Crystal; Symmetry; System; Theory; Site-averaged isomer shift δIS (rel. to Ir metal) [mm/s]
Y6Ir5Ag; Immm; 193Ir Mössbauer spectrum; r2SCAN; 1.52